Computed values

At the r2SCAN meta-GGA level, the (10-14) surface of Fe4RhAl2 (space group R-3m) shows a work function Φ of 4.22 eV.

At the HSE06 hybrid DFT level, stannite-type Cu2HgSnSe4 shows a calculated band gap Eg of 0.35 eV. When it is measured, the band gap is 0.17 eV (tetragonal).